{"compound": "SiO2 film on the Si(001) substrate in model 4", "system": "added F atom (bonded to 1 Si at 1.57 Å; 4.2 Å into the amorphous SiO2 from the interface) at a Si dangling bond (backed by three O) with added F (charge 0; 4.0 Å into the amorphous SiO2 from the interface) in a stack", "method": "HSE06", "remark": "one small model of the interface", "fluorine partial atomic charge (IAO scheme, ground state) [e]": -0.53}